Calculated properties

Compound  Space group  Case  Theory  Remark  Result
tetragonal InHfSb  P4/nmm, no. 129  -  WC  -  density of states within about 0.2 eV of the Fermi level 0.365 states/eV per atom
Ti6Nb3NiPd2  Cmmm  +3.38% shear strain between [100] and [001]  r²SCAN  -  mean distance to the nearest neighbour 2.692 Å; shortest distance from Ni to its first shell of neighbours 2.661 Å; longest distance from Ni to its first shell of neighbours 2.778 Å
orthorhombic Na2AgBi  Cmcm, no. 63  -  r²SCAN  without LO-TO splitting  highest zone-center phonon 183 cm⁻¹
CdAt3  C2  -  r²SCAN  -  calculated smallest direct gap 1.961 eV
tetragonal AgTi4  I4/mmm, no. 139  -  PBEsol  -  volume 16.6 Å³ per atom
RbZnSbI6  P312  -  PBEsol  -  bulk modulus 11 GPa
monoclinic MgAg2GeSSe3  Cm, no. 8  lattice parameters set to MgAg2SiSSe3 values  HSE06  -  mean distance to the nearest neighbour 2.378 Å; mean distance from the Ge site to its 4 nearest neighbours 2.328 Å
orthorhombic AcLuS3  Cmcm, no. 63  lattice parameters set to AcLuSe3 values  r²SCAN  -  lowest optical phonon at the zone centre (negative if imaginary) 44.09 cm⁻¹